DFT-PBEsol run on ordered ZrSi0.75Ge0.25 (#10) finished: average DOS within approximately ±0.2 eV of the Fermi level = 0.423 states/eV per atom
PBE+D3(BJ) run on WNbS4 (P-6m2), on the lattice of WVS4 finished: average DOS within approximately ±0.2 eV of the Fermi level = 0.408 states/eV per atom